DFT results

Within LAK on r2SCAN geometries, InGaZnO4 (R3m) with B on 11.1% of the Ga sites (1.4×10²¹ cm⁻³) (crystal with Ga and Zn in separate layers, periodic array of neutral dopants, at the undoped r2SCAN lattice, site symmetry m, no spin-orbit coupling) (remark: not checked against measurements; another form is close in energy, and other methods may prefer it; the valence band edge is ill-defined) is found to have a dopant-induced energy shift of the lowest-lying state split from the valence-band edge of -0.239 eV, a spectral weight of the lowest VBM-derived level of 43 %, a valence band edge shift due to doping (second split component from the bottom) of 0.261 eV, a spectral weight of the second-lowest sublevel of the split valence band edge of 21 %, a doping-induced shift of the third-lowest split valence band edge level of 0.302 eV and a spectral weight of the third-lowest level into which the valence band edge splits of 18 %.